Zr3ZnN (space group Cmcm) / r2SCAN / relative width of the superconducting gap distribution on the Fermi surface in r2SCAN, with any spin-orbit coupling correction 62 % / intrinsic London penetration depth from r²SCAN, with any correction for spin-orbit coupling 74 nm / ξ_clean (r²SCAN, incl. spin-orbit coupling correction, if any) 190 nm / r2SCAN λ⟨ω²⟩ with spin-orbit correction where applied 254 meV² / Allen-Dynes logarithmic average frequency ωln (r2SCAN, any SOC correction included) 16.9 meV / thermodynamic critical field μ₀H_c(T = 0 K) 18 mT
Ti3CuO (space group Cmcm) / r2SCAN / relative width of the superconducting gap distribution on the Fermi surface in r2SCAN, with any spin-orbit coupling correction 56 % / intrinsic London penetration depth from r²SCAN, with any correction for spin-orbit coupling 87 nm / ξ_clean (r²SCAN, incl. spin-orbit coupling correction, if any) 85 nm / r2SCAN λ⟨ω²⟩ with spin-orbit correction where applied 327 meV² / Allen-Dynes logarithmic average frequency ωln (r2SCAN, any SOC correction included) 16.8 meV
Ti2CN (space group R-3m) / r2SCAN / relative width of the superconducting gap distribution on the Fermi surface in r2SCAN, with any spin-orbit coupling correction 56 % / intrinsic London penetration depth from r²SCAN, with any correction for spin-orbit coupling 38 nm / coherence length ξ of the defect-free superconductor 320 nm / r2SCAN λ⟨ω²⟩ with spin-orbit correction where applied 1208 meV² / Allen-Dynes logarithmic average frequency ωln (r2SCAN, any SOC correction included) 42.9 meV
Zr4Al5 (space group I4/mmm) / r2SCAN / relative width of the superconducting gap distribution on the Fermi surface in r2SCAN, with any spin-orbit coupling correction 47 % / London magnetic penetration depth of the defect-free crystal 73 nm / ξ_clean (r²SCAN, incl. spin-orbit coupling correction, if any) 257 nm / r2SCAN λ⟨ω²⟩ with spin-orbit correction where applied 240 meV² / Allen-Dynes logarithmic average frequency ωln (r2SCAN, any SOC correction included) 18.5 meV
La3In4Ge (space group I4/mcm) / r2SCAN / relative width of the superconducting gap distribution on the Fermi surface in r2SCAN, with any spin-orbit coupling correction 56 % / intrinsic London penetration depth from r²SCAN, with any correction for spin-orbit coupling 117 nm / ξ_clean (r²SCAN, incl. spin-orbit coupling correction, if any) 78 nm / r2SCAN λ⟨ω²⟩ with spin-orbit correction where applied 84 meV² / Allen-Dynes logarithmic average frequency ωln (r2SCAN, any SOC correction included) 8.8 meV
MgZr8 (space group I4/mmm) / r2SCAN / relative width of the superconducting gap distribution on the Fermi surface in r2SCAN, with any spin-orbit coupling correction 21 % / intrinsic London penetration depth from r²SCAN, with any correction for spin-orbit coupling 102 nm / ξ_clean (r²SCAN, incl. spin-orbit coupling correction, if any) 31 nm / r2SCAN λ⟨ω²⟩ with spin-orbit correction where applied 158 meV² / Allen-Dynes logarithmic average frequency ωln (r2SCAN, any SOC correction included) 11.9 meV / defect-free depairing current density jdp 31.62 MA/cm²
CaBe2Ge2-type SmNi2As2 / r2SCAN / relative width of the superconducting gap distribution on the Fermi surface in r2SCAN, with any spin-orbit coupling correction 151 % / intrinsic London penetration depth from r²SCAN, with any correction for spin-orbit coupling 60 nm / ξ_clean (r²SCAN, incl. spin-orbit coupling correction, if any) 827 nm / r2SCAN λ⟨ω²⟩ with spin-orbit correction where applied 93 meV² / ωln 10.9 meV
Y3InN2 (space group P63/mmc) / r2SCAN / relative width of the superconducting gap distribution on the Fermi surface in r2SCAN, with any spin-orbit coupling correction 239 % / intrinsic London penetration depth from r²SCAN, with any correction for spin-orbit coupling 64 nm / ξ_clean (r²SCAN, incl. spin-orbit coupling correction, if any) 387 nm / r2SCAN λ⟨ω²⟩ with spin-orbit correction where applied 249 meV² / ωln 10.1 meV
Ti5ON4 (space group Immm) / r2SCAN / relative width of the superconducting gap distribution on the Fermi surface in r2SCAN, with any spin-orbit coupling correction 33 % / intrinsic London penetration depth from r²SCAN, with any correction for spin-orbit coupling 40 nm / ξ_clean (r²SCAN, incl. spin-orbit coupling correction, if any) 14 nm / r2SCAN λ⟨ω²⟩ with spin-orbit correction where applied 1374 meV² / Allen-Dynes logarithmic average frequency ωln (r2SCAN, any SOC correction included) 26.7 meV
Nb4CoP (space group P4/mcc) / r2SCAN / relative width of the superconducting gap distribution on the Fermi surface in r2SCAN, with any spin-orbit coupling correction 27 % / intrinsic London penetration depth from r²SCAN, with any correction for spin-orbit coupling 104 nm / ξ_clean (r²SCAN, incl. spin-orbit coupling correction, if any) 70 nm / r2SCAN λ⟨ω²⟩ with spin-orbit correction where applied 277 meV² / Allen-Dynes logarithmic average frequency ωln (r2SCAN, any SOC correction included) 19.9 meV
ZrTi3N4 (space group Cmmm) / r2SCAN / relative width of the superconducting gap distribution on the Fermi surface in r2SCAN, with any spin-orbit coupling correction 35 % / intrinsic London penetration depth from r²SCAN, with any correction for spin-orbit coupling 37 nm / ξ_clean (r²SCAN, incl. spin-orbit coupling correction, if any) 39 nm / r2SCAN λ⟨ω²⟩ with spin-orbit correction where applied 1196 meV² / Allen-Dynes logarithmic average frequency ωln (r2SCAN, any SOC correction included) 29.8 meV / defect-free depairing current density jdp 190 MA/cm²
BaZnIn (space group C2/m) / r2SCAN / relative width of the superconducting gap distribution on the Fermi surface in r2SCAN, with any spin-orbit coupling correction 29 % / intrinsic London penetration depth from r²SCAN, with any correction for spin-orbit coupling 83 nm / ξ_clean (r²SCAN, incl. spin-orbit coupling correction, if any) 47 nm / r2SCAN λ⟨ω²⟩ with spin-orbit correction where applied 79 meV² / Allen-Dynes logarithmic average frequency ωln (r2SCAN, any SOC correction included) 7.2 meV / defect-free depairing current density jdp 31 MA/cm²
AgSe2 (space group Pnnm) / r2SCAN / relative width of the superconducting gap distribution on the Fermi surface in r2SCAN, with any spin-orbit coupling correction 66 % / intrinsic London penetration depth from r²SCAN, with any correction for spin-orbit coupling 54 nm / ξ_clean (r²SCAN, incl. spin-orbit coupling correction, if any) 536 nm / r2SCAN λ⟨ω²⟩ with spin-orbit correction where applied 73 meV² / Allen-Dynes logarithmic average frequency ωln (r2SCAN, any SOC correction included) 8.8 meV / defect-free depairing current density jdp 6.4 MA/cm²
YCoSi2 (space group Cmcm) / r2SCAN / relative width of the superconducting gap distribution on the Fermi surface in r2SCAN, with any spin-orbit coupling correction 55 % / intrinsic London penetration depth from r²SCAN, with any correction for spin-orbit coupling 51 nm / ξ_clean (r²SCAN, incl. spin-orbit coupling correction, if any) 469 nm / r2SCAN λ⟨ω²⟩ with spin-orbit correction where applied 292 meV² / Allen-Dynes logarithmic average frequency ωln (r2SCAN, any SOC correction included) 19.0 meV
MgTi4N5 (space group Immm) / r2SCAN / relative width of the superconducting gap distribution on the Fermi surface in r2SCAN, with any spin-orbit coupling correction 59 % / intrinsic London penetration depth from r²SCAN, with any correction for spin-orbit coupling 50 nm / ξ_clean (r²SCAN, incl. spin-orbit coupling correction, if any) 54 nm / r2SCAN λ⟨ω²⟩ with spin-orbit correction where applied 1155 meV² / Allen-Dynes logarithmic average frequency ωln (r2SCAN, any SOC correction included) 31.8 meV / thermodynamic critical field μ₀H_c(T = 0 K) 94 mT
Zr4SiC3 (space group P6_3/mmc) / r2SCAN / relative width of the superconducting gap distribution on the Fermi surface in r2SCAN, with any spin-orbit coupling correction 87 % / intrinsic London penetration depth from r²SCAN, with any correction for spin-orbit coupling 57 nm / ξ_clean (r²SCAN, incl. spin-orbit coupling correction, if any) 476 nm / r2SCAN λ⟨ω²⟩ with spin-orbit correction where applied 578 meV² / Allen-Dynes logarithmic average frequency ωln (r2SCAN, any SOC correction included) 20.6 meV
NdCoSi2 (space group Cmcm) / r2SCAN / relative width of the superconducting gap distribution on the Fermi surface in r2SCAN, with any spin-orbit coupling correction 54 % / intrinsic London penetration depth from r²SCAN, with any correction for spin-orbit coupling 57 nm / ξ_clean (r²SCAN, incl. spin-orbit coupling correction, if any) 189 nm / r2SCAN λ⟨ω²⟩ with spin-orbit correction where applied 271 meV² / Allen-Dynes logarithmic average frequency ωln (r2SCAN, any SOC correction included) 15.5 meV
Sc3CuO (space group Cmcm) / r2SCAN / relative width of the superconducting gap distribution on the Fermi surface in r2SCAN, with any spin-orbit coupling correction 40 % / London magnetic penetration depth of the defect-free crystal 103 nm / ξ_clean (r²SCAN, incl. spin-orbit coupling correction, if any) 106 nm / r2SCAN λ⟨ω²⟩ with spin-orbit correction where applied 304 meV² / Allen-Dynes logarithmic average frequency ωln (r2SCAN, any SOC correction included) 20.1 meV
Ti3GeN2 (space group P6_3/mmc) / r2SCAN / relative width of the superconducting gap distribution on the Fermi surface in r2SCAN, with any spin-orbit coupling correction 54 % / London magnetic penetration depth of the defect-free crystal 67 nm / ξ_clean (r²SCAN, incl. spin-orbit coupling correction, if any) 108 nm / r2SCAN λ⟨ω²⟩ with spin-orbit correction where applied 857 meV² / Allen-Dynes logarithmic average frequency ωln (r2SCAN, any SOC correction included) 31.3 meV
NaCl-type zirconium monoarsenide / r2SCAN / relative width of the superconducting gap distribution on the Fermi surface in r2SCAN, with any spin-orbit coupling correction 68 % / intrinsic London penetration depth from r²SCAN, with any correction for spin-orbit coupling 45 nm / ξ_clean (r²SCAN, incl. spin-orbit coupling correction, if any) 72 nm / r2SCAN λ⟨ω²⟩ with spin-orbit correction where applied 196 meV² / Allen-Dynes logarithmic average frequency ωln (r2SCAN, any SOC correction included) 12.5 meV / thermodynamic critical field μ₀H_c(T = 0 K) 77 mT
Zr4CN3 (space group R-3m) / r2SCAN / relative width of the superconducting gap distribution on the Fermi surface in r2SCAN, with any spin-orbit coupling correction 50 % / intrinsic London penetration depth from r²SCAN, with any correction for spin-orbit coupling 37 nm / ξ_clean (r²SCAN, incl. spin-orbit coupling correction, if any) 92 nm / r2SCAN λ⟨ω²⟩ with spin-orbit correction where applied 1116 meV² / Allen-Dynes logarithmic average frequency ωln (r2SCAN, any SOC correction included) 31.6 meV
Y2ZrN3 (space group P-3m1) / r2SCAN / relative width of the superconducting gap distribution on the Fermi surface in r2SCAN, with any spin-orbit coupling correction 45 % / intrinsic London penetration depth from r²SCAN, with any correction for spin-orbit coupling 50 nm / ξ_clean (r²SCAN, incl. spin-orbit coupling correction, if any) 824 nm / r2SCAN λ⟨ω²⟩ with spin-orbit correction where applied 772 meV² / Allen-Dynes logarithmic average frequency ωln (r2SCAN, any SOC correction included) 36.2 meV / thermodynamic critical field μ₀H_c(T = 0 K) 6 mT
La2NiN (space group Cmcm) / r2SCAN / relative width of the superconducting gap distribution on the Fermi surface in r2SCAN, with any spin-orbit coupling correction 59 % / intrinsic London penetration depth from r²SCAN, with any correction for spin-orbit coupling 72 nm / ξ_clean (r²SCAN, incl. spin-orbit coupling correction, if any) 240 nm / r2SCAN λ⟨ω²⟩ with spin-orbit correction where applied 187 meV² / Allen-Dynes logarithmic average frequency ωln (r2SCAN, any SOC correction included) 13.9 meV
delta-titanium nitride / r2SCAN / relative width of the superconducting gap distribution on the Fermi surface in r2SCAN, with any spin-orbit coupling correction 36 % / intrinsic London penetration depth from r²SCAN, with any correction for spin-orbit coupling 33 nm / coherence length ξ of the defect-free superconductor 49 nm / r2SCAN λ⟨ω²⟩ with spin-orbit correction where applied 1271 meV² / Allen-Dynes logarithmic average frequency ωln (r2SCAN, any SOC correction included) 33.6 meV
PrPd2Ga3 (space group P6/mmm) / r2SCAN / relative width of the superconducting gap distribution on the Fermi surface in r2SCAN, with any spin-orbit coupling correction 99 % / intrinsic London penetration depth from r²SCAN, with any correction for spin-orbit coupling 43 nm / ξ_clean (r²SCAN, incl. spin-orbit coupling correction, if any) 545 nm / r2SCAN λ⟨ω²⟩ with spin-orbit correction where applied 94 meV² / Allen-Dynes logarithmic average frequency ωln (r2SCAN, any SOC correction included) 11.8 meV
MgSc2S3 (space group P-3m1) / r2SCAN / relative width of the superconducting gap distribution on the Fermi surface in r2SCAN, with any spin-orbit coupling correction 99 % / intrinsic London penetration depth from r²SCAN, with any correction for spin-orbit coupling 77 nm / ξ_clean (r²SCAN, incl. spin-orbit coupling correction, if any) 138 nm / r2SCAN λ⟨ω²⟩ with spin-orbit correction where applied 268 meV² / Allen-Dynes logarithmic average frequency ωln (r2SCAN, any SOC correction included) 18.1 meV
Ti3C2As (space group P6_3/mmc) / r2SCAN / relative width of the superconducting gap distribution on the Fermi surface in r2SCAN, with any spin-orbit coupling correction 33 % / intrinsic London penetration depth from r²SCAN, with any correction for spin-orbit coupling 71 nm / ξ_clean (r²SCAN, incl. spin-orbit coupling correction, if any) 17 nm / r2SCAN λ⟨ω²⟩ with spin-orbit correction where applied 1328 meV² / ωln 28.2 meV
Ti3NbC (space group C2/m) / r2SCAN / relative width of the superconducting gap distribution on the Fermi surface in r2SCAN, with any spin-orbit coupling correction 48 % / intrinsic London penetration depth from r²SCAN, with any correction for spin-orbit coupling 97 nm / ξ_clean (r²SCAN, incl. spin-orbit coupling correction, if any) 39 nm / r2SCAN λ⟨ω²⟩ with spin-orbit correction where applied 427 meV² / Allen-Dynes logarithmic average frequency ωln (r2SCAN, any SOC correction included) 17.5 meV
indium(I) sulfide (space group R-3m) / r2SCAN / relative width of the superconducting gap distribution on the Fermi surface in r2SCAN, with any spin-orbit coupling correction 40 % / intrinsic London penetration depth from r²SCAN, with any correction for spin-orbit coupling 73 nm / ξ_clean (r²SCAN, incl. spin-orbit coupling correction, if any) 84 nm / r2SCAN λ⟨ω²⟩ with spin-orbit correction where applied 135 meV² / ωln 8.7 meV
In4AsSe3 (space group I4/mmm) / r2SCAN / relative width of the superconducting gap distribution on the Fermi surface in r2SCAN, with any spin-orbit coupling correction 35 % / intrinsic London penetration depth from r²SCAN, with any correction for spin-orbit coupling 42 nm / ξ_clean (r²SCAN, incl. spin-orbit coupling correction, if any) 235 nm / r2SCAN λ⟨ω²⟩ with spin-orbit correction where applied 109 meV² / Allen-Dynes logarithmic average frequency ωln (r2SCAN, any SOC correction included) 11.2 meV / defect-free depairing current density jdp 24.7 MA/cm²
Zr4N5 (space group C2/m) / r2SCAN / relative width of the superconducting gap distribution on the Fermi surface in r2SCAN, with any spin-orbit coupling correction 72 % / intrinsic London penetration depth from r²SCAN, with any correction for spin-orbit coupling 92 nm / ξ_clean (r²SCAN, incl. spin-orbit coupling correction, if any) 41 nm / r2SCAN λ⟨ω²⟩ with spin-orbit correction where applied 1309 meV² / Allen-Dynes logarithmic average frequency ωln (r2SCAN, any SOC correction included) 34.3 meV
La2Rh2Zn (space group C2/c) / r2SCAN / relative width of the superconducting gap distribution on the Fermi surface in r2SCAN, with any spin-orbit coupling correction 32 % / intrinsic London penetration depth from r²SCAN, with any correction for spin-orbit coupling 93 nm / ξ_clean (r²SCAN, incl. spin-orbit coupling correction, if any) 271 nm / r2SCAN λ⟨ω²⟩ with spin-orbit correction where applied 67 meV² / ωln 9.4 meV